DFT results

Ni substituting for Si at the (113) twin boundary in C54 TiSi2, 1.4 solute atoms per nm², with a the shortest axis and c the longest
functional: DFT (r2SCAN)
remark: not checked against measurements
minimum E_seg with respect to an equivalent bulk TiSi2 site (negative if bound): -2.28 eV